Relaxed structures from a DFT study of N on Si's site at the C core of the 90° Shockley partial in SiC (F-43m)

They can include metastable forms and reference structures, such as a clean host or a free molecule. Learned potentials proposed many of the starting structures, and made any amorphous part.

The defect in the dipole's cell (C288NSi287, charge +1), relaxed in r2SCAN:
576
Lattice="15.0888 -15.1411 0.0158 16.9147 15.1411 -0.0209 0 0 12.3218" pbc="T T T"
C 15.721 -12.924 0.016
Si 17.471 -12.286 0.016
C 17.403 -10.4 0.009
Si 13.859 -9.764 0.01
C 8.451 -7.892 0.015
C 13.831 -7.874 0.007
Si 15.612 -7.251 0.006
C 15.638 -5.362 0.004
Si 22.677 -4.802 0.007
Si 6.601 -4.704 0.012
C 22.698 -2.926 0
C 6.524 -2.811 0.008
C 27.794 -2.834 0.042
Si 2.874 -2.201 0.017
Si 14.026 -2.192 0.001
C 2.618 -0.312 0.04
C 14.293 -0.308 0.003
C 29.322 -0.314 0.008
Si 0.817 0.324 0.017
Si 6.055 0.357 0.02
C 16.287 2.215 -0.004
Si 23.611 2.664 0.015
Si 12.827 2.911 -0.002
C 23.594 4.614 0.025
C 18.163 4.727 -0.003
C 12.868 4.781 0.003
Si 19.962 5.336 0.001
Si 25.377 5.324 0
Si 14.63 5.391 0
C 19.973 7.237 0
C 9.338 7.257 -0.006
C 14.632 7.273 0.006
Si 11.094 7.885 0.019
Si 16.399 7.894 0
Si 21.764 7.865 0.005
C 11.057 9.767 0.047
C 16.357 9.784 0.001
C 21.734 9.771 -0.002
Si 12.801 10.407 0.021
Si 18.126 10.407 -0.004
C 18.026 12.298 -0.006
Si 14.449 12.933 0.004
Si 24.401 -2.244 0.118
Si 10.914 0.509 0.137
N 24.501 -0.367 0.243
C 25.189 0.347 1.202
Si 8.816 0.508 1.167
C 9.406 -2.735 1.449
C 20.039 -10.369 1.531
Si 16.518 -9.771 1.549
C 11.143 -7.875 1.547
C 16.491 -7.888 1.546
C 21.778 -7.879 1.535
Si 18.257 -7.263 1.543
Si 23.546 -7.279 1.547
Si 12.94 -7.242 1.548
C 18.272 -5.388 1.542
C 7.551 -5.31 1.547
C 12.964 -5.345 1.547
Si 20.039 -4.789 1.542
Si 9.366 -4.664 1.508
Si 14.767 -4.725 1.545
C 20.094 -2.923 1.535
C 14.87 -2.833 1.546
Si 21.856 -2.364 1.547
Si 16.685 -2.206 1.537
Si 11.333 -2.147 1.526
C 21.979 -0.537 1.479
C 16.94 -0.32 1.526
Si 18.773 0.296 1.499
Si 30.184 0.336 1.54
C 24.722 1.824 1.485
C 3.27 2.226 1.538
C 13.651 2.23 1.538
C 18.986 2.184 1.522
C 8.454 2.323 1.466
Si 20.832 2.764 1.518
Si 26.424 2.785 1.547
Si 4.992 2.901 1.519
Si 15.43 2.857 1.536
Si 10.204 2.956 1.523
C 15.498 4.746 1.538
C 20.87 4.673 1.532
C 26.291 4.682 1.536
C 10.223 4.807 1.535
Si 6.704 5.403 1.507
Si 11.988 5.401 1.54
Si 17.28 5.368 1.535
C 22.682 7.211 1.542
C 17.291 7.261 1.538
Si 13.741 7.897 1.544
Si 19.074 7.882 1.537
C 13.699 9.783 1.548
C 19.04 9.78 1.537
Si 15.455 10.41 1.54
Si 20.823 10.419 1.535
C 15.356 12.3 1.535
Si 17.105 12.935 1.532
C 16.887 14.828 1.53
C 13.074 -12.915 1.558
Si 14.838 -12.286 1.558
C 14.752 -10.399 1.552
Si 11.172 -9.779 1.553
Si 7.551 -7.246 1.556
C 23.53 -5.421 1.553
Si 25.255 -4.753 1.606
C 3.824 -2.822 1.559
Si 5.61 -2.151 1.571
Si 26.889 -2.195 1.575
C 5.34 -0.262 1.617
C 11.755 -0.294 1.587
C 26.55 -0.234 1.551
Si 3.487 0.34 1.57
Si 13.498 0.336 1.556
Si 22.683 5.273 1.55
C 11.982 7.272 1.551
C 25.18 -2.833 1.677
C 9.093 -0.277 2.893
Si 8.599 -2.105 3.022
Si 21.385 0.216 3.026
Si 7.585 2.948 3.015
C 7.586 4.805 3.042
C 15.727 -12.925 3.099
Si 17.478 -12.288 3.098
C 12.081 -10.396 3.096
C 17.404 -10.405 3.09
Si 13.859 -9.766 3.093
Si 19.157 -9.766 3.082
C 8.45 -7.902 3.092
C 13.831 -7.877 3.088
C 19.131 -7.896 3.082
Si 15.612 -7.253 3.086
Si 20.892 -7.284 3.08
Si 10.242 -7.231 3.084
C 15.638 -5.365 3.084
C 20.889 -5.43 3.084
C 10.255 -5.305 3.071
Si 22.65 -4.855 3.096
Si 12.077 -4.7 3.087
Si 17.419 -4.743 3.082
Si 6.652 -4.648 3.092
C 22.631 -3.035 3.095
C 17.515 -2.855 3.079
C 12.158 -2.802 3.095
C 27.813 -2.836 3.089
C 6.644 -2.678 3.093
Si 2.867 -2.204 3.093
Si 14.015 -2.186 3.088
Si 19.301 -2.245 3.076
C 19.556 -0.358 3.061
C 2.627 -0.311 3.093
C 14.293 -0.301 3.108
C 29.317 -0.305 3.06
Si 0.832 0.325 3.083
Si 16.101 0.326 3.08
Si 10.864 0.352 3.09
Si 27.505 0.352 3.086
C 21.73 2.087 3.062
C 11.019 2.245 3.057
C 16.294 2.215 3.071
C 27.32 2.225 3.105
C 5.83 2.349 3.071
Si 23.635 2.562 3.111
Si 18.1 2.835 3.062
Si 12.792 2.867 3.072
Si 29.093 2.858 3.087
C 23.607 4.557 3.068
C 18.168 4.729 3.069
C 12.847 4.752 3.078
Si 19.969 5.339 3.067
Si 25.379 5.308 3.079
Si 9.346 5.41 3.07
Si 14.618 5.376 3.077
C 19.984 7.247 3.072
C 9.337 7.268 3.077
C 14.624 7.262 3.08
Si 11.095 7.886 3.087
Si 16.394 7.889 3.077
Si 21.781 7.879 3.074
C 11.065 9.761 3.103
C 16.353 9.779 3.078
C 21.765 9.809 3.073
Si 12.807 10.405 3.083
Si 18.122 10.405 3.075
C 18.021 12.296 3.071
Si 14.457 12.942 3.07
Si 6.018 0.497 3.22
Si 24.275 -2.287 3.278
C 23.701 -0.659 4.137
Si 8.11 0.51 4.253
C 22.242 -0.541 4.506
C 13.07 -12.926 4.647
Si 14.835 -12.293 4.643
C 14.749 -10.404 4.635
C 20.036 -10.368 4.632
Si 11.167 -9.771 4.635
Si 16.516 -9.774 4.631
C 11.145 -7.869 4.625
C 16.489 -7.889 4.627
C 21.778 -7.884 4.62
Si 18.257 -7.263 4.623
Si 23.544 -7.283 4.636
Si 7.55 -7.247 4.63
Si 12.94 -7.242 4.626
C 18.272 -5.386 4.624
C 23.535 -5.428 4.642
C 7.549 -5.314 4.63
C 12.967 -5.348 4.622
Si 20.04 -4.788 4.624
Si 9.362 -4.666 4.623
Si 14.768 -4.727 4.623
C 20.093 -2.919 4.626
C 3.806 -2.842 4.626
C 14.873 -2.838 4.622
C 9.398 -2.737 4.619
Si 21.849 -2.374 4.627
Si 5.575 -2.153 4.63
Si 16.681 -2.206 4.618
Si 26.944 -2.248 4.642
C 26.734 -0.36 4.591
C 16.93 -0.32 4.615
Si 13.433 0.348 4.644
Si 18.732 0.305 4.596
Si 30.189 0.324 4.609
C 3.262 2.224 4.628
C 13.639 2.233 4.616
C 18.97 2.193 4.598
C 8.444 2.321 4.55
Si 20.808 2.792 4.592
Si 26.375 2.822 4.647
Si 4.987 2.905 4.623
Si 10.199 2.909 4.596
Si 15.427 2.854 4.61
C 15.495 4.744 4.615
C 20.861 4.69 4.602
C 26.295 4.713 4.627
C 10.218 4.777 4.604
Si 22.677 5.277 4.608
Si 6.704 5.397 4.594
Si 11.982 5.39 4.618
Si 17.279 5.365 4.611
C 22.681 7.213 4.606
C 11.978 7.265 4.625
C 17.289 7.257 4.615
Si 13.739 7.89 4.619
Si 19.073 7.877 4.613
C 13.699 9.773 4.618
C 19.035 9.773 4.613
Si 15.454 10.407 4.617
Si 20.816 10.409 4.611
C 15.358 12.297 4.61
Si 17.109 12.933 4.611
C 16.906 14.827 4.605
Si 25.282 -4.802 4.674
C 25.259 -2.948 4.719
Si 11.29 -2.15 4.65
C 5.166 -0.289 4.686
C 11.573 -0.264 4.693
Si 3.424 0.33 4.654
C 24.597 2.097 4.71
Si 25.002 0.252 5.041
C 7.828 -0.287 5.963
Si 8.317 -2.14 6.094
C 19.589 -0.346 6.109
Si 21.436 0.246 6.067
Si 16.086 0.326 6.147
Si 27.574 0.269 6.131
C 21.69 2.141 6.124
C 5.881 2.251 6.147
Si 18.091 2.84 6.142
Si 7.594 2.932 6.103
C 7.584 4.788 6.127
Si 19.963 5.34 6.148
Si 9.347 5.389 6.145
C 15.725 -12.927 6.184
Si 17.473 -12.287 6.18
C 12.066 -10.41 6.176
C 17.403 -10.4 6.172
Si 13.849 -9.773 6.174
Si 19.155 -9.748 6.164
C 8.447 -7.886 6.176
C 13.825 -7.881 6.169
C 19.137 -7.875 6.163
Si 15.609 -7.254 6.167
Si 20.904 -7.263 6.161
Si 10.244 -7.238 6.165
C 15.635 -5.364 6.166
C 20.918 -5.391 6.165
C 10.269 -5.328 6.151
Si 22.69 -4.798 6.183
Si 6.601 -4.704 6.169
Si 12.086 -4.711 6.162
Si 17.419 -4.739 6.163
C 22.738 -2.916 6.183
C 27.831 -2.898 6.176
C 6.523 -2.812 6.168
C 12.187 -2.82 6.16
C 17.514 -2.849 6.161
Si 2.875 -2.204 6.178
Si 14.022 -2.192 6.161
Si 19.303 -2.231 6.155
C 2.622 -0.315 6.204
C 14.288 -0.307 6.161
C 29.365 -0.33 6.151
Si 0.824 0.321 6.184
Si 6.054 0.356 6.182
C 16.286 2.216 6.151
C 27.284 2.163 6.181
C 11.076 2.354 6.151
Si 23.544 2.742 6.192
Si 29.063 2.839 6.169
Si 12.827 2.912 6.156
C 18.163 4.73 6.15
C 23.564 4.661 6.167
C 12.866 4.783 6.16
Si 25.362 5.331 6.162
Si 14.63 5.391 6.158
C 9.339 7.245 6.154
C 19.973 7.239 6.152
C 14.629 7.273 6.161
Si 11.097 7.866 6.173
Si 16.398 7.893 6.158
Si 21.765 7.863 6.151
C 11.069 9.732 6.197
C 16.355 9.781 6.159
C 21.735 9.77 6.15
Si 12.815 10.372 6.167
Si 18.125 10.405 6.155
C 18.025 12.295 6.154
Si 14.464 12.916 6.156
Si 24.506 -2.31 6.316
Si 10.915 0.508 6.297
C 25.086 -0.495 6.816
Si 8.817 0.506 7.327
C 26.591 -0.484 7.533
C 9.407 -2.732 7.61
C 22.136 -0.395 7.628
C 8.455 2.32 7.627
C 13.066 -12.931 7.72
Si 14.83 -12.293 7.72
C 14.747 -10.405 7.713
C 20.037 -10.372 7.692
Si 11.142 -9.798 7.714
Si 16.515 -9.772 7.71
C 11.133 -7.884 7.708
C 16.492 -7.886 7.707
C 21.776 -7.888 7.697
Si 18.26 -7.256 7.704
Si 23.544 -7.298 7.707
Si 7.549 -7.233 7.716
Si 12.932 -7.25 7.709
C 23.535 -5.452 7.715
C 18.282 -5.374 7.702
C 7.55 -5.302 7.707
C 12.961 -5.35 7.708
Si 20.054 -4.763 7.702
Si 9.366 -4.66 7.669
Si 14.764 -4.727 7.706
C 20.127 -2.879 7.694
C 3.824 -2.825 7.72
C 14.864 -2.834 7.708
Si 21.897 -2.286 7.7
Si 26.952 -2.323 7.73
Si 5.61 -2.152 7.732
Si 16.676 -2.204 7.699
Si 11.333 -2.146 7.687
C 11.756 -0.294 7.748
C 16.917 -0.317 7.687
Si 3.487 0.337 7.734
Si 13.498 0.337 7.717
Si 18.732 0.308 7.659
Si 30.176 0.317 7.698
C 3.271 2.223 7.701
C 13.652 2.232 7.698
C 18.963 2.196 7.682
Si 26.278 2.734 7.711
Si 20.795 2.8 7.68
Si 4.992 2.899 7.68
Si 15.431 2.858 7.697
Si 10.205 2.952 7.684
C 15.498 4.748 7.699
C 20.855 4.701 7.692
C 26.253 4.667 7.698
C 10.223 4.801 7.697
Si 22.661 5.322 7.708
Si 6.702 5.397 7.668
Si 11.989 5.395 7.702
Si 17.281 5.368 7.695
C 22.674 7.24 7.699
C 11.982 7.262 7.714
C 17.291 7.261 7.699
Si 13.741 7.888 7.708
Si 19.076 7.882 7.697
C 13.7 9.768 7.714
C 19.039 9.779 7.698
Si 15.454 10.402 7.703
Si 20.823 10.416 7.695
C 15.358 12.289 7.7
Si 17.105 12.929 7.696
C 16.886 14.822 7.697
Si 25.279 -4.834 7.777
C 5.34 -0.264 7.78
C 24.382 2.105 7.781
C 25.249 -2.993 7.861
Si 23.876 0.235 7.987
C 9.094 -0.276 9.054
C 17.403 -10.405 9.249
Si 19.156 -9.765 9.242
C 13.826 -7.884 9.248
C 19.131 -7.893 9.242
Si 15.609 -7.255 9.246
Si 20.892 -7.282 9.238
Si 10.24 -7.226 9.244
C 15.638 -5.365 9.244
C 20.892 -5.425 9.24
C 10.255 -5.301 9.232
Si 22.654 -4.857 9.242
Si 12.077 -4.699 9.247
Si 17.421 -4.738 9.241
C 22.653 -3.034 9.232
C 17.517 -2.85 9.236
Si 19.301 -2.231 9.229
Si 8.6 -2.104 9.183
C 19.529 -0.341 9.209
C 29.266 -0.326 9.206
Si 0.824 0.322 9.247
Si 16.096 0.328 9.247
Si 21.317 0.258 9.159
Si 27.401 0.277 9.162
C 21.666 2.146 9.239
C 11.02 2.245 9.22
C 16.291 2.217 9.237
C 27.26 2.172 9.226
C 5.83 2.347 9.232
Si 18.095 2.839 9.232
Si 29.052 2.829 9.226
Si 7.585 2.945 9.177
Si 12.793 2.866 9.235
C 18.167 4.733 9.236
C 7.585 4.8 9.203
C 12.847 4.751 9.243
Si 19.967 5.347 9.238
Si 25.362 5.334 9.24
Si 9.346 5.402 9.232
Si 14.619 5.376 9.242
C 9.337 7.256 9.24
C 14.623 7.262 9.248
C 19.983 7.252 9.239
Si 16.395 7.887 9.242
Si 21.778 7.888 9.243
C 16.351 9.777 9.245
C 21.765 9.814 9.237
Si 18.121 10.402 9.239
C 18.018 12.293 9.236
Si 14.452 12.925 9.236
C 15.729 -12.928 9.257
Si 17.478 -12.289 9.258
C 12.062 -10.417 9.251
Si 13.847 -9.777 9.25
C 8.447 -7.885 9.254
Si 6.653 -4.644 9.255
C 27.825 -2.88 9.286
C 12.157 -2.801 9.257
C 6.644 -2.677 9.255
Si 2.865 -2.206 9.257
Si 14.013 -2.185 9.25
C 2.623 -0.314 9.258
C 14.29 -0.3 9.273
Si 10.866 0.352 9.252
Si 23.531 2.77 9.295
C 23.556 4.679 9.269
Si 11.1 7.864 9.263
C 11.074 9.724 9.293
Si 12.812 10.377 9.264
Si 24.326 -2.351 9.384
Si 6.019 0.496 9.381
C 23.791 -0.527 9.78
Si 8.111 0.51 10.415
C 22.283 -0.527 10.526
Si 21.869 -2.351 10.745
C 8.445 2.321 10.712
C 13.064 -12.928 10.785
Si 14.832 -12.295 10.791
C 14.748 -10.406 10.791
C 20.036 -10.368 10.791
Si 11.168 -9.769 10.789
Si 16.515 -9.774 10.789
C 11.146 -7.868 10.783
C 16.49 -7.888 10.787
C 21.778 -7.883 10.778
Si 18.258 -7.26 10.782
Si 23.544 -7.283 10.792
Si 7.55 -7.24 10.797
Si 12.94 -7.242 10.786
C 18.276 -5.382 10.781
C 23.532 -5.426 10.796
C 7.55 -5.309 10.794
C 12.968 -5.348 10.782
Si 20.045 -4.78 10.776
Si 25.274 -4.793 10.841
Si 9.363 -4.663 10.784
Si 14.769 -4.726 10.783
C 20.107 -2.906 10.769
C 3.807 -2.842 10.789
C 14.875 -2.837 10.783
C 9.399 -2.735 10.781
Si 5.575 -2.152 10.793
Si 16.684 -2.205 10.779
Si 26.923 -2.236 10.808
Si 11.29 -2.149 10.812
C 5.166 -0.289 10.848
C 16.935 -0.319 10.781
C 26.674 -0.337 10.771
Si 3.423 0.33 10.814
Si 13.434 0.348 10.809
Si 18.739 0.307 10.762
Si 30.147 0.323 10.757
C 24.583 2.145 10.814
C 3.263 2.224 10.788
C 13.64 2.232 10.781
C 18.966 2.196 10.776
Si 20.798 2.798 10.776
Si 26.37 2.831 10.779
Si 4.987 2.905 10.783
Si 10.199 2.908 10.759
Si 15.427 2.854 10.777
C 15.496 4.744 10.78
C 20.857 4.698 10.785
C 26.296 4.719 10.775
C 10.219 4.777 10.769
Si 22.666 5.31 10.805
Si 6.704 5.397 10.753
Si 11.983 5.388 10.786
Si 17.28 5.365 10.778
C 22.676 7.233 10.792
C 11.98 7.261 10.801
C 17.29 7.257 10.781
Si 13.739 7.891 10.793
Si 19.073 7.878 10.78
C 13.697 9.776 10.804
C 19.036 9.773 10.778
Si 15.453 10.409 10.787
Si 20.817 10.41 10.777
C 15.351 12.301 10.784
Si 17.102 12.933 10.777
C 16.878 14.827 10.766
C 25.229 -2.916 10.897
C 11.574 -0.263 10.856
Si 24.888 0.295 10.929
C 7.828 -0.286 12.125
Si 21.548 0.217 12.191
C 12.081 -10.394 12.331
Si 19.155 -9.748 12.324
C 19.136 -7.876 12.323
Si 20.902 -7.265 12.318
Si 10.248 -7.237 12.324
C 20.91 -5.395 12.321
C 10.271 -5.328 12.312
Si 12.088 -4.71 12.323
Si 17.421 -4.74 12.322
C 17.521 -2.851 12.318
C 12.189 -2.819 12.321
Si 19.315 -2.239 12.307
Si 8.318 -2.14 12.256
C 19.632 -0.357 12.26
Si 16.094 0.325 12.313
Si 27.545 0.343 12.271
C 21.745 2.11 12.29
C 27.335 2.213 12.305
C 5.881 2.254 12.308
C 11.076 2.355 12.314
Si 18.093 2.836 12.314
Si 7.594 2.935 12.264
Si 29.099 2.86 12.309
C 7.585 4.793 12.288
Si 9.347 5.397 12.307
